Computed values

* Ag3 La4 Pd1 [Pmm2, #25]: v2-sregTM DOS near E<sub>F</sub> (about ±0.4 eV) 1.029 states/eV per atom
* Nb1 Ni8 Pt3 [P3m1, #156], neutral interstitial B (B<sub>i</sub>), simulation box of 36 atoms: DFT-r2SCAN DOS near E<sub>F</sub> (about ±0.4 eV) 0.969 states/eV per atom, spin polarization near E<sub>F</sub> -43.39 %, total magnetic moment per cell 13.09 μB, maximum local spin moment 0.784 μB